Calculated properties

Within HSE, the (100) face of BeZn₄S₅ (beryllium zinc sulfide) (space group No. 119) (slab thickness = 7.4 Å) is found to have an E_vac − E_VBM of 6.74 eV.

Within r²SCAN+D3(BJ)-ATM, Ga₃Al₂PAs₄(010) (space group No. 8) (slab thickness = 4.0 Å) is found to have an E_vac − E_VBM of 5.70 eV.

Within HSE, Ba₂MgS₂I₂(100) (space group No. 139) (slab thickness = 9.9 Å) is found to have an avg. NN distance r_NN of 2.906 Å, a z_max − z_min of the slab's atomic positions of 8.345 Å and a smallest interatomic separation of 2.424 Å.

A neutral P-on-Nb antisite defect (site 1 of 4) in Nb₂AsP (space group No. 1) (24-atom simulation cell) was studied in HSE, where its computed HOMO-LUMO energy gap ΔE_HL equals 0.000 eV.

Within DFT-LDA, the (101̄0) face of FeAl₆Si₂ (iron aluminum silicide) (space group No. 189) (slab thickness = 5.8 Å) is found to have a workfunction of 4.35 eV.

Within HSE, InGa₅As₄Sb₂ (space group No. 156) is found to have a computed maximum gap around the Fermi energy of 0.235 eV and a computed HOMO-LUMO energy gap ΔE_HL of 0.235 eV.

Ta at the Pt position in Pt₂B (platinum boride) (space group No. 194) (substituted fraction x = 1/16) was studied in r²SCAN, where its D(E) averaged from about 0.4 eV below to about 0.4 eV above E_F equals 0.459 states/eV per atom.

The (100) surface of In2AlAs2Sb (space group I-4m2) (6.5 Å film) was studied in r²SCAN, where its electron affinity (EA) equals 4.60 eV.